With r2SCAN on HSE06 geometries, we obtain for Cl on O's site next to Ta on Zr's site in monoclinic ZrO2 (P21/c) (charge -1, spin 1/2, on the O site with 3 Zr at a mean 2.09 Å, about C1 symmetry, nucleus: Zr with 7 O at 2.07 to 2.30 Å, 3.39 Å from the atom with the most spin) (remark: hardly checked against measurements for such a metal; this charge is never the stable one; the isotropic part lacks core polarization; in a test radical the isotropic part was over 25% off the all-electron value) an axial ⁹¹Zr hyperfine coupling b (A∥ = a + 2b) of 0.61 MHz.